{"compound": "cyclo[CCHCHCHCH](ads) + O(ads) → cyclo[CCCHCHCH](ads) + OH(ads) on Rh(100)", "method": "harmonic transition-state theory on rev-vdW-DF2", "remark": "this method missed its lab check on barriers", "log10 k_fwd (s⁻¹ per site, unit coverages) at 200 °C": 1.5, "log10 k_fwd (s⁻¹ per site, unit coverages) at 300 °C": 3.4, "log10 k_fwd (s⁻¹ per site, unit coverages) at 400 °C": 4.7, "log₁₀(k_−1/s⁻¹), reverse step, per site with θ = 1 for each reacting adsorbate, T = 300 °C": 4.4}
{"compound": "reaction Al(Me-amd)Cl* → Al(Me-amd)* + Cl* on Al/Cu-terminated θ-CuAl2(101)", "system": "Me-amd: N,N'-dimethylacetamidinate", "method": "harmonic transition-state theory on rev-vdW-DF2", "remark": "this method missed its lab check on barriers", "log10 of the rate constant of the forward reaction in s⁻¹ at 200 °C": 9.8, "log10 of the rate constant of the forward reaction in s⁻¹ at 300 °C": 10.5, "log10 of the rate constant of the forward reaction in s⁻¹ at 400 °C": 11.0, "log₁₀(k_−1/s⁻¹), reverse step, per site with θ = 1 for each reacting adsorbate, T = 300 °C": 12.3}
{"compound": "the reaction Ni(tmeda)Cl2* + Al(CH3)3* → Ni(tmeda)Cl* + Al(CH3)3Cl* on Ni(111)", "system": "tmeda: tetramethylethylenediamine", "method": "harmonic transition-state theory on r2SCAN+rVV10//rev-vdW-DF2", "remark": "the same calculation in rev-vdW-DF2 missed its lab check on barriers; the path may rise further; only an estimate, as no saddle converged", "log10 k_fwd (s⁻¹ per site, unit coverages) at 200 °C": 13.0, "log10 k_fwd (s⁻¹ per site, unit coverages) at 300 °C": 13.1, "log10 k_fwd (s⁻¹ per site, unit coverages) at 400 °C": 13.1}
{"compound": "step Ru(acac)2(CO)₂* → Ru(acac)2(CO)* + CO* on the (0001) face of ruthenium precovered by 5.0 O atoms per nm²", "system": "1.59 nm² cell, acac: acetylacetonate", "method": "harmonic transition-state theory on r2SCAN+rVV10//rev-vdW-DF2", "remark": "the same calculation in rev-vdW-DF2 missed its lab check on clean surfaces' barriers; may be too fast, as any rise to the separated fragments isn't counted", "log10 of the rate constant of the forward reaction in s⁻¹ at 200 °C": 8.4, "log10 of the rate constant of the forward reaction in s⁻¹ at 300 °C": 9.2, "log10 of the rate constant of the forward reaction in s⁻¹ at 400 °C": 9.7}
{"compound": "C₆H₆* → CHCHCHCHCHCH* on Ir(100)", "method": "harmonic transition-state theory on r2SCAN+rVV10//rev-vdW-DF2", "remark": "the same calculation in rev-vdW-DF2 missed its lab check on barriers", "log10 of the rate constant of the forward reaction in s⁻¹ at 200 °C": -2.8, "log10 of the rate constant of the forward reaction in s⁻¹ at 300 °C": -0.1, "log10 of the rate constant of the forward reaction in s⁻¹ at 400 °C": 1.8, "common logarithm of the rate constant of the back reaction in s⁻¹ at 300 °C": 1.4, "log₁₀ of the surface reaction probability per collision from the gas phase at 300 °C": 0.0}
{"compound": "AlH(CH₃)₂* → Al(CH₃)₂* + H* on the Al-terminated NiAl(100) surface", "method": "harmonic transition-state theory on RPBE//rev-vdW-DF2", "log10 of the rate constant of the forward reaction in s⁻¹ at 200 °C": 9.4, "log10 of the rate constant of the forward reaction in s⁻¹ at 300 °C": 10.1, "log10 of the rate constant of the forward reaction in s⁻¹ at 400 °C": 10.6, "log₁₀(k_−1/s⁻¹), reverse step, per site with θ = 1 for each reacting adsorbate, T = 300 °C": 8.1, "log₁₀ of the surface reaction probability per collision from the gas phase at 300 °C": 0.0}
{"compound": "(CH₃)₃CNH₂(ads) → CH₃C(CH₂)(CH₃)NH₂(ads) + H(ads) on acetylacetonate-covered Mo(110) (2.3 ligands/nm²)", "system": "1.75 nm² cell, acac: acetylacetonate", "method": "harmonic transition-state theory on rev-vdW-DF2", "remark": "this method missed its lab check on clean surfaces' barriers; the layer has a lower arrangement that the search missed; may be too fast, as any rise to the separated fragments isn't counted", "log10 of the rate constant of the forward reaction in s⁻¹ at 200 °C": 6.5, "log10 of the rate constant of the forward reaction in s⁻¹ at 300 °C": 7.6, "log10 of the rate constant of the forward reaction in s⁻¹ at 400 °C": 8.4}
{"compound": "reaction AlH3(N(CH3)3)* → AlH3* + N(CH3)3* on Al/Sc-terminated Al3Sc(111) precovered with 2.5 acac per nm²", "system": "2.03 nm² cell, acac: acetylacetonate", "method": "harmonic transition-state theory on optB88-vdW//rev-vdW-DF2", "remark": "the same calculation in rev-vdW-DF2 missed its lab check on clean surfaces' barriers; it may split as it lands; the barrier may be too high, as the path starts above the reactants' lowest state; may be too fast, as any rise to the separated fragments isn't counted", "log10 of the rate constant of the forward reaction in s⁻¹ at 200 °C": -1.1, "log10 of the rate constant of the forward reaction in s⁻¹ at 300 °C": 1.4, "log10 of the rate constant of the forward reaction in s⁻¹ at 400 °C": 3.1}
{"compound": "H-elimination step cyclo[CH(CH₂CH₃)CH₂CH₂CH₂CH₂]* → cyclo[C(CH₂CH₃)CH₂CH₂CH₂CH₂]* + H* on a CoSi₂(110) slab with Co/Si termination", "method": "harmonic transition-state theory on r2SCAN+rVV10//rev-vdW-DF2", "remark": "the same calculation in rev-vdW-DF2 missed its lab check on barriers", "log10 of the rate constant of the forward reaction in s⁻¹ at 200 °C": 0.0, "log10 of the rate constant of the forward reaction in s⁻¹ at 300 °C": 2.2, "log10 of the rate constant of the forward reaction in s⁻¹ at 400 °C": 3.8, "log₁₀(k_−1/s⁻¹), reverse step, per site with θ = 1 for each reacting adsorbate, T = 300 °C": 5.0, "log₁₀ of the surface reaction probability per collision from the gas phase at 300 °C": -8.3}
{"compound": "SiH₃N(CH₃)₂* → SiH₂N(CH₃)₂* + H* step on Si-terminated Mo₃Si(110) at a N(CH₃)₂ precoverage of 3.7 nm⁻²", "system": "1.35 nm² cell", "method": "harmonic transition-state theory on r2SCAN+rVV10//rev-vdW-DF2", "remark": "the same calculation in rev-vdW-DF2 missed its lab check on clean surfaces' barriers; the layer rearranges into a higher form than its reference, and a lower one may exist; the search may have missed a lower arrangement of the layer; may be too fast, as any rise to the separated fragments isn't counted", "log10 of the rate constant of the forward reaction in s⁻¹ at 200 °C": 11.4, "log10 of the rate constant of the forward reaction in s⁻¹ at 300 °C": 11.8, "log10 of the rate constant of the forward reaction in s⁻¹ at 400 °C": 12.0}
{"compound": "the reaction Al(C2H5)3F* → Al(C2H5)3* + F* on Al/Ru-terminated RuAl(110)", "method": "harmonic transition-state theory on optB88-vdW//rev-vdW-DF2", "remark": "the same calculation in rev-vdW-DF2 missed its lab check on barriers; a bond is so stretched that an adsorbate may be little more than its pieces", "log10 of the rate constant of the forward reaction in s⁻¹ at 200 °C": 9.9, "log10 of the rate constant of the forward reaction in s⁻¹ at 300 °C": 10.4, "log10 of the rate constant of the forward reaction in s⁻¹ at 400 °C": 10.8}
{"compound": "the reaction SiH3CH3* → SiH2CH3* + H* on Si-terminated MnP-type RhSi(011) (axes b < a < c) precovered with 20.2 Rh per nm²", "system": "1.58 nm² cell", "method": "harmonic transition-state theory on optB88-vdW//rev-vdW-DF2", "remark": "the same calculation in rev-vdW-DF2 missed its lab check on clean surfaces' barriers; it may split as it lands; the saddle has no imaginary mode on a rigid slab; the saddle is mainly another motion than the bond's breaking; further bonds break past the saddle", "log10 of the rate constant of the forward reaction in s⁻¹ at 200 °C": 12.4, "log10 of the rate constant of the forward reaction in s⁻¹ at 300 °C": 12.4, "log10 of the rate constant of the forward reaction in s⁻¹ at 400 °C": 12.4}